r²SCAN run on Ti-Mo compound TiMo5 [C2/m], (110)-oriented surface finished: γ_surf = 3.11 J/m²
r²SCAN run on eskolaite (Cr2O3), (0001)-oriented surface finished: γ_surf = 1.87 J/m²
r²SCAN run on Ag2GaAlTe4 (silver gallium aluminum telluride) [I-4], (101)-oriented surface finished: γ_surf = 0.30 J/m²
r²SCAN run on Lu4Mg3O9 (lutetium magnesium oxide) [R32], (0001)-oriented surface finished: γ_surf = 1.34 J/m²
r²SCAN run on CaCd2 [Imma], (031) surface finished: γ_surf = 0.74 J/m²
r²SCAN run on Zr-Rh-Ga compound ZrRhGa [P-62m], (11-21)-oriented surface finished: γ_surf = 1.68 J/m²
r²SCAN run on Mg2CdSe3 (magnesium cadmium selenide) [Cc], (13-3)-oriented surface finished: γ_surf = 0.49 J/m²
r²SCAN run on Sc2AlSi2 (scandium aluminum silicide) [P4/mbm], (110)-oriented surface finished: γ_surf = 1.46 J/m²